DFT results

gas-phase dissociative electron attachment e⁻ + SiMe2F(NHSiMe3) → SiMe2(NHSiMe3)⁻ + F
functional: r²SCAN-D4//ωB97X-D3(BJ)
remark: not checked against measurements
thermochemical reaction threshold ΔE(0 K): 5.94 eV

gas-phase dissociative electron attachment e⁻ + AlPhCl2 → AlCl2 + Ph⁻
functional: r²SCAN-D4//ωB97X-D3(BJ)
remark: not checked against measurements
thermochemical reaction threshold ΔE(0 K): 2.86 eV

gas-phase dissociative electron attachment e⁻ + In(NMe2) → In⁻ + NMe2
functional: r²SCAN-D4//ωB97X-D3(BJ)
remark: not checked against measurements; an atom's spin-orbit lowering may be too small
thermochemical reaction threshold ΔE(0 K): 1.87 eV

the gas-phase ion-pair formation e⁻ + TaF2Cl2 → TaFCl2⁺ + F⁻ + e⁻
functional: PBE0-D3(BJ)//ωB97X-D3(BJ)
remark: not checked against measurements
thermochemical reaction threshold ΔE(0 K): 10.27 eV

gas-phase ion-pair formation e⁻ + GaMe2(NSi2H6) → GaMe(NSi2H6)⁺ + CH3⁻ + e⁻
functional: r²SCAN-D4//ωB97X-D3(BJ)
remark: not checked against measurements
thermochemical reaction threshold ΔE(0 K): 9.46 eV

gas-phase ion-pair formation e⁻ + Hf(OEt)3 → Hf(OEt)2⁺ + OEt⁻ + e⁻
functional: r²SCAN-D4//ωB97X-D3(BJ)
remark: not checked against measurements
thermochemical reaction threshold ΔE(0 K): 9.32 eV

the gas-phase dissociative ionization e⁻ + CdI2 → CdI + I⁺ + 2 e⁻
functional: B2GP-PLYP-D3(BJ)//ωB97X-D3(BJ)
remark: not checked against measurements
thermochemical reaction threshold ΔE(0 K): 13.12 eV

the gas-phase dissociative electron attachment e⁻ + SnCl2(NHMe2) → SnCl(NHMe2) + Cl⁻
functional: ωB97M-V//ωB97X-D3(BJ)
remark: not checked against measurements
thermochemical reaction threshold ΔE(0 K): 0.61 eV

CoCl2⁻ formation by electron attachment to gas-phase CoOCl2 with loss of a neutral oxygen atom
functional: ωB97M-V//ωB97X-D3(BJ)
remark: not checked against measurements; unsure, as CCSD(T) disagrees
thermochemical reaction threshold ΔE(0 K): -1.24 eV

gas-phase ion-pair formation e⁻ + AlMe3(AsH3) → AlMe3⁻ + AsH3⁺ + e⁻
functional: B2GP-PLYP-D3(BJ)//ωB97X-D3(BJ)
remark: not checked against measurements
thermochemical reaction threshold ΔE(0 K): 10.14 eV

gas-phase dissociative electron attachment e⁻ + GeCl3(NHtBu) → GeCl2(NHtBu) + Cl⁻
functional: r²SCAN-D4//ωB97X-D3(BJ)
remark: not checked against measurements
thermochemical reaction threshold ΔE(0 K): 0.14 eV

gas-phase dissociative ionization e⁻ + GeMe3(acac) → GeMe2(acac) + CH3⁺ + 2 e⁻, acac: acetylacetonato
functional: B2GP-PLYP-D3(BJ)//ωB97X-D3(BJ)
remark: not checked against measurements
thermochemical reaction threshold ΔE(0 K): 12.24 eV

gas-phase dissociative ionization e⁻ + BHMe2 → BHMe⁺ + CH3 + 2 e⁻
functional: ωB97M-V//ωB97X-D3(BJ)
remark: not checked against measurements
thermochemical reaction threshold ΔE(0 K): 11.37 eV

the gas-phase ion-pair formation e⁻ + InEt2Cl → InEt2⁺ + Cl⁻ + e⁻
functional: ωB97M-V//ωB97X-D3(BJ)
remark: not checked against measurements
thermochemical reaction threshold ΔE(0 K): 6.48 eV

gas-phase dissociative electron attachment e⁻ + SiMeI2 → SiMeI + I⁻
functional: r²SCAN-D4//ωB97X-D3(BJ)
remark: not checked against measurements
thermochemical reaction threshold ΔE(0 K): -0.76 eV

gas-phase ion-pair formation e⁻ + PCl2(OiPr) → PCl2⁻ + OiPr⁺ (rearranged) + e⁻
functional: CCSD(T)//ωB97X-D3(BJ)
remark: not checked against measurements
thermochemical reaction threshold ΔE(0 K): 7.94 eV

gas-phase ion-pair formation e⁻ + GaMe2(NCO) → GaMe2⁺ + NCO⁻ + e⁻
functional: r²SCAN-D4//ωB97X-D3(BJ)
remark: not checked against measurements
thermochemical reaction threshold ΔE(0 K): 7.20 eV

gas-phase ion-pair formation e⁻ + MeSH → CH3⁺ + SH⁻ + e⁻, parent molecule: methanethiol
functional: r²SCAN-D4//ωB97X-D3(BJ)
remark: not checked against measurements
thermochemical reaction threshold ΔE(0 K): 10.86 eV

loss of Br⁻ from TiBr2 on gas-phase electron attachment to leave neutral TiBr
functional: r²SCAN-D4//ωB97X-D3(BJ)
remark: not checked against measurements
thermochemical reaction threshold ΔE(0 K): 1.04 eV

the gas-phase dissociative electron attachment e⁻ + Cu(PF3) → Cu⁻ + PF3
functional: r²SCAN-D4//ωB97X-D3(BJ)
remark: not checked against measurements
thermochemical reaction threshold ΔE(0 K): -0.56 eV

appearance of Cl⁺ from gaseous NCl3 under electron impact (co-products: NCl2 + 2 e⁻)
functional: ωB97M-V//ωB97X-D3(BJ)
remark: not checked against measurements
thermochemical reaction threshold ΔE(0 K): 14.46 eV

gas-phase ion-pair formation e⁻ + BMe2(NEtMe) → BMe(NEtMe)⁺ + CH3⁻ + e⁻
functional: B2GP-PLYP-D3(BJ)//ωB97X-D3(BJ)
remark: not checked against measurements
thermochemical reaction threshold ΔE(0 K): 9.77 eV

gas-phase electron-impact dissociative ionization e + IrO3 → IrO2⁺ + O + 2e
functional: PBE0-D3(BJ)//ωB97X-D3(BJ)
remark: not checked against measurements; the double hybrid and the other functionals disagree
thermochemical reaction threshold ΔE(0 K): 14.96 eV

the gas-phase dissociative ionization e⁻ + TaCl4(SMe) → TaCl4⁺ + SMe + 2 e⁻
functional: ωB97M-V//ωB97X-D3(BJ)
remark: not checked against measurements
thermochemical reaction threshold ΔE(0 K): 9.86 eV

the gas-phase ion-pair formation e⁻ + WCl(NH2) → WCl⁺ + NH2⁻ + e⁻
functional: B2GP-PLYP-D3(BJ)//ωB97X-D3(BJ)
remark: not checked against measurements; a ground state's spin is unsure
thermochemical reaction threshold ΔE(0 K): 11.46 eV

gas-phase dissociative electron attachment e⁻ + NiCp(allyl) → NiCp + allyl⁻
functional: ωB97M-V//ωB97X-D3(BJ)
remark: not checked against measurements
thermochemical reaction threshold ΔE(0 K): 2.33 eV

the gas-phase dissociative electron attachment e⁻ + Mg(SiH3)Cl → MgCl + SiH3⁻
functional: CCSD(T)//ωB97X-D3(BJ)
remark: not checked against measurements
thermochemical reaction threshold ΔE(0 K): 1.18 eV

gas-phase ion-pair formation e⁻ + AsH(OMe) → AsH⁻ + OCH3⁺ (rearranged) + e⁻
functional: PBE0-D3(BJ)//ωB97X-D3(BJ)
remark: not checked against measurements
thermochemical reaction threshold ΔE(0 K): 9.01 eV

gas-phase electron-impact dissociative ionization e + AlCl3(AsH3) → AlCl2(AsH3)⁺ + Cl + 2e
functional: PBE0-D3(BJ)//ωB97X-D3(BJ)
remark: not checked against measurements
thermochemical reaction threshold ΔE(0 K): 11.44 eV

the gas-phase dissociative ionization e⁻ + GaMe2(OMe) → GaMe2 + OCH3⁺ (rearranged) + 2 e⁻
functional: r²SCAN-D4//ωB97X-D3(BJ)
remark: not checked against measurements
thermochemical reaction threshold ΔE(0 K): 11.29 eV

gas-phase dissociative ionization e⁻ + Si(NMe2)3(OEt) → Si(NMe2)2(OEt) + NMe2⁺ + 2 e⁻
functional: r²SCAN-D4//ωB97X-D3(BJ)
remark: not checked against measurements; a ground state's spin is unsure; the ion is taken intact, though it has a lower isomer
thermochemical reaction threshold ΔE(0 K): 12.49 eV

loss of Br⁻ from TaOBr2 on gas-phase electron attachment to leave neutral TaOBr
functional: B2GP-PLYP-D3(BJ)//ωB97X-D3(BJ)
remark: not checked against measurements; a ground state's spin is unsure
thermochemical reaction threshold ΔE(0 K): 1.43 eV